Q: What does WC give for the Ti-V-Ni compound Ti2VNi3 [#166] (on the lattice of Zr2VNi3)?
A: The calculated band-gap energy is 0.00 eV.

Q: What does rev-vdW-DF2 give for ordered MgYRh2Sn0.5Si1.5 [#1]?
A: The calculated band-gap energy is 0.00 eV.